At the r²SCAN level, ScO2 in C2/m (remark: doubtful) shows a harmonic average of the effective mass of holes over crystal directions of 2.499 mₑ.
At the r²SCAN level, Ag₂ZnAl₂S₅ in Cm, no. 8 shows a harmonic average of the effective mass of holes over crystal directions of 0.884 mₑ.
At the mBEEF level, SrMg₂P₂O₈ in R3̄, no. 148 (cell parameters taken from SrMg₂As₂O₈) (remark: doubtful) shows a harmonic average of the effective mass of holes over crystal directions of 3.155 mₑ.
At the TASK level, Hg₂Zn₃S₂Se₃ in Imm2, no. 44 shows a harmonic average of the effective mass of holes over crystal directions of 0.345 mₑ.
At the HSE level, CuV2O6 in P-1 (-1% uniaxial strain along [001]) (remark: doubtful) shows a harmonic average of the effective mass of holes over crystal directions of 2.761 mₑ.
At the r2SCAN+D3(BJ) level, Ga₆Al₂Se₅S₃ in P3m1, no. 156 (-1.5% (0001) biaxial strain) shows a harmonic average of the effective mass of holes over crystal directions of 0.614 mₑ, a strain energy per atom of 4.792 meV atom⁻¹ and a ⟨σ_∥⟩ (tension positive) of -2.139 GPa.
At the GLLB-SC level, PbMg2S3 in P3m1 (remark: doubtful) shows a harmonic average of the effective mass of holes over crystal directions of 1.333 mₑ.
At the GGA-PBEsol level, CdZn₇O₈ in P3m1, no. 156 shows a harmonic average of the effective mass of holes over crystal directions of 0.305 mₑ.
At the GGA-PBEsol level, wurtzite MgTe (under uniaxial strain of -4.5% in the [112̄0] direction) shows a harmonic average of the effective mass of holes over crystal directions of 0.463 mₑ, a strain energy per atom of 7.412 meV atom⁻¹ and a uniaxial normal stress (compression negative) of -1.604 GPa.
According to r²SCAN, BiInS₃ in Cmc2₁, no. 36 has a harmonic average of the effective mass of holes over crystal directions of 0.754 mₑ.
According to MS2, LiGaO₂ in R3̄m, no. 166 (remark: doubtful) has a harmonic average of the effective mass of holes over crystal directions of 1.383 mₑ.
According to TASK, AgC2N3 in Cmcm (remark: doubtful) has a harmonic average of the effective mass of holes over crystal directions of 1.053 mₑ.
At the r²SCAN level, GaAl3P3As in R3m (on the lattice of GaAl3P3Sb) shows a harmonic average of the effective mass of holes over crystal directions of 0.286 mₑ, a Voigt–Reuss–Hill shear modulus of 48.76 GPa, an E_VRH of 116.8 GPa, a single-crystal elastic constant C11 of 136.2 GPa and a single-crystal elastic constant C12 of 32.08 GPa.
At the DFT-LDA level, C₁₆H₁₀HgN₄O₂ in P1̄, no. 2 shows a harmonic average of the effective mass of holes over crystal directions of 1.688 mₑ.
At the r²SCAN level, YScGaN₃ in Imm2, no. 44 (P = 5 GPa) shows a harmonic average of the effective mass of holes over crystal directions of 0.503 mₑ.
At the GGA-PBEsol level, KNaSr₂Cl₆ in R3, no. 146 (remark: doubtful) shows a harmonic average of the effective mass of holes over crystal directions of 1.576 mₑ.
At the AK13 level, NaAg₃HfTe₄ in P4̄3m, no. 215 (under uniaxial strain of +2.4% in the [001] direction) shows a harmonic average of the effective mass of holes over crystal directions of 0.759 mₑ.
According to DFT-LDA, monoclinic CBr₄ in C2/c, no. 15 (P = 6 GPa) has a harmonic average of the effective mass of holes over crystal directions of 2.984 mₑ.
At the r²SCAN level, CaTiAs2O8 in C2/m (on the lattice of CaTiP2O8) (remark: doubtful) shows a harmonic average of the effective mass of holes over crystal directions of 2.531 mₑ.
According to LDA (VWN), CsCaP in P4/nmm, no. 129 has a harmonic average of the effective mass of holes over crystal directions of 1.073 mₑ.
At the r²SCAN level, Ga₃AuO₆ in P1̄, no. 2 (cell parameters taken from Sc₃AuO₆) shows a harmonic average of the effective mass of holes over crystal directions of 2.472 mₑ.
At the r²SCAN level, Zn₂SO₄ in P2/c, no. 13 shows a harmonic average of the effective mass of holes over crystal directions of 0.692 mₑ.
According to r2SCAN+D3(BJ), C₄H₉PO₄Se in Pc, no. 7 has a harmonic average of the effective mass of holes over crystal directions of 1.482 mₑ.
At the GGA-PBEsol level, double perovskite NaLa₂TaO₆ ([010], [001] shear strain component = +3%) (remark: doubtful) shows a harmonic average of the effective mass of holes over crystal directions of 2.980 mₑ.
At the mBEEF level, TeO₂ in C2/c, no. 15 shows a harmonic average of the effective mass of holes over crystal directions of 1.133 mₑ.
According to GLLB-SC, SrAsP₂ in P1̄, no. 2 has a harmonic average of the effective mass of holes over crystal directions of 0.550 mₑ.
According to r2SCAN+D3(BJ), C16H10ZnN4O2 in P-1 has a harmonic average of the effective mass of holes over crystal directions of 2.325 mₑ.
At the r2SCAN+rVV10 level, SrPbW₂S₈ in I4̄, no. 82 shows a harmonic average of the effective mass of holes over crystal directions of 1.329 mₑ.
According to r²SCAN, CsInMo₂O₈ in P3̄m1, no. 164 (under uniaxial strain of +1.2% in the [112̄0] direction) (remark: doubtful) has a harmonic average of the effective mass of holes over crystal directions of 3.404 mₑ.
According to r²SCAN, Pb₅HgSSe₅ in R3, no. 146 has a harmonic average of the effective mass of holes over crystal directions of 0.319 mₑ.
According to r²SCAN, Be2Zn2STe3 in Pmm2 (at 1.5 GPa) has a harmonic average of the effective mass of holes over crystal directions of 0.316 mₑ and an optical transition energy (median) of 5.582 eV.
At the DFT-LDA level, Kr in P6₃/mmc, no. 194 (P = 8 GPa) shows a harmonic average of the effective mass of holes over crystal directions of 0.923 mₑ.